r²SCAN run on titanium iron arsenide TiFeAs (P4/nmm) finished: field gradient Vzz (As) = 3.60 ×10²¹ V/m², field gradient's asymmetry (As) = 0.00, quadrupole coupling size (As) = 27.1 MHz, highest NQR line (As) = 13.5 MHz
r²SCAN run on BaGeF₆ (R3̄) finished: gap slope with pressure = 131 meV/GPa, computed gap slope with log volume = -5.73 eV, computed least direct gap slope with log volume = -5.73 eV, hydrostatic bulk modulus = 43.8 GPa
r2SCAN+rVV10 run on Rb₂PbCl₄F₂ (C2/m) finished: electrons per atom (filled shells, Cl 3p) = 5.5, band centre from the valence band top (filled shells, Cl 3p) = -1.07 eV, electrons per atom (filled shells, F 2p) = 5.6, band centre from the valence band top (filled shells, F 2p) = -2.13 eV
r²SCAN run on intermetallic Ti₆WCo₅ (Immm) finished: elastic constant (C11) = 277 GPa, elastic constant (C12) = 97.8 GPa, elastic constant (C13) = 109 GPa, elastic constant (C22) = 293 GPa, elastic constant (C23) = 97.9 GPa, elastic constant (C33) = 276 GPa
r2SCAN+rVV10 run on C₃₀H₁₆CuN₆O₂ (P1̄) finished: net moment = 0.02 μB per atom
r²SCAN run on intermetallic Cr₂Rh₃Ir₄ (C2/m) finished: bulk modulus = 280 GPa
r2SCAN+U run on Bi2MgNiO6 (P21/c) finished: net moment = 0.00 μB per atom
r²SCAN run on intermetallic EuMgCdTl (F4̄3m) finished: sizes of spin moments (with spin-orbit coupling, Eu) = 6.81 μB
r²SCAN run on yttrium manganese carbide Y₃MnC₃ (Cmcm) finished: plasma frequency = 1.71 eV, rms Fermi velocity = 2.32 ×10⁵ m/s, resistivity times mean free path = 42.8 ×10⁻¹⁶ Ω m², lowest plasma frequency = 1.59 eV, highest plasma frequency = 1.81 eV, resistivity times mean free path along best axis = 35.8 ×10⁻¹⁶ Ω m²
r²SCAN run on La₂GeN (Cmcm) (remark: metallic, and in good metals electrons carry most of the heat) finished: bulk over shear modulus = 1.68, longitudinal sound speed = 4.57 km/s, transverse sound speed = 2.64 km/s, mean sound speed = 2.93 km/s, Debye temperature = 307 K, minimum lattice thermal conductivity = 0.68 W/(m K)
r2SCAN+rVV10 run on Y2MgSe4 (Pnma) finished: energy above hull = 26 meV/atom, cohesive energy = 5.00 eV/atom, density = 4.42 g/cm³
r²SCAN run on VNi14Sb (P4/mmm) finished: sizes of spin moments (with spin-orbit coupling, V) = 0.89 μB, net spin moment (with spin-orbit coupling) = 5.66 μB per formula unit